| Formula | Case | Theory | Remark | Nuclear quadrupole coupling constant C_Q of ⁶⁷Zn [MHz] | η (EFG) |
|---|---|---|---|---|---|
| amorphous InGaZnO4 | Zn atom (neighbours O at 1.94, 1.95 and 2.02 Å; H at 1.66 Å; nearest metal Zn at 2.93 Å; 1.66 Å from the defect) at an O vacancy holding two H (charge 0; as two H on metals; the missing O was bonded to 3 In and 1 Zn; nearest metals In at 2.1 Å, In at 2.3 Å, Zn at 2.3 Å, In at 2.4 Å and Zn at 2.9 Å) | r²SCAN | such values missed their lab check; a learned potential made the glass; includes a lasting rearrangement of the glass | -15.6 | 0.83 |